DFT results

| Formula | Space group | System | Method | Result |
|---|---|---|---|---|
| sodium calcium tantalum oxide NaCa3Ta2O9 | P-3m1, trigonal | - | HSE | electronic DOS in a window of about ±0.4 eV centered on the Fermi energy 0.392 states/eV per atom |
| HfNb3O8 | R-3m | -2% biaxial strain in the (0001) plane | MS-B86bl | electronic DOS in a window of about ±0.4 eV centered on the Fermi energy 0.906 states/eV per atom |
| Ti3NbAl8 intermetallic | Cm, monoclinic | under uniaxial strain of +2% in the [010] direction, other dimensions fixed | GGA-PBEsol | electronic DOS in a window of about ±0.4 eV centered on the Fermi energy 0.460 states/eV per atom; E(ε) − E(0) 3.625 meV atom⁻¹; axial stress under uniaxial loading (tensile positive) 3.936 GPa |
| tin titanium platinum selenide SnTiPtSe6 | P-31c, trigonal | - | rev-vdW-DF2 | electronic DOS in a window of about ±0.4 eV centered on the Fermi energy 0.411 states/eV per atom; configurational energy (P312 ordering taken as zero) -4.689 meV atom⁻¹ |
| Hf3Ta4TiSi4 | Amm2 | - | DFT-LDA | electronic DOS in a window of about ±0.4 eV centered on the Fermi energy 0.555 states/eV per atom |
| ZrSn3Se6Te2 | P3m1, trigonal | using the ZrPt3Se6Te2 cell parameters | rev-vdW-DF2 | electronic DOS in a window of about ±0.4 eV centered on the Fermi energy 0.374 states/eV per atom |
| Hf6PdSn intermetallic | P3, trigonal | using the Ti6PdSn cell parameters | r²SCAN | electronic DOS in a window of about ±0.4 eV centered on the Fermi energy 0.668 states/eV per atom |
| aluminum scandium nitride AlSc7N8 | R-3m, rhombohedral | - | GGA-PBEsol | electronic DOS in a window of about ±0.4 eV centered on the Fermi energy 0.036 states/eV per atom |
| SnSiC4P8 | P-43m, cubic | - | TM | electronic DOS in a window of about ±0.4 eV centered on the Fermi energy 0.591 states/eV per atom |
| ruthenium cobalt silicide Ru2Co3Si10 | R-3m, rhombohedral | 5 GPa | vdW-DF-C09 | electronic DOS in a window of about ±0.4 eV centered on the Fermi energy 0.378 states/eV per atom |
| Pb3Fe2O4Cl2 | I4/mmm, tetragonal | - | GGA-PBEsol | electronic DOS in a window of about ±0.4 eV centered on the Fermi energy 0.405 states/eV per atom; electron spin polarization in an energy window around EF -71.13 %; largest on-site spin moment 2.857 μ_B |
| scandium platinum phosphide Sc2Pt8P | P4/mmm, tetragonal | 4.5 GPa | N12 | electronic DOS in a window of about ±0.4 eV centered on the Fermi energy 0.379 states/eV per atom |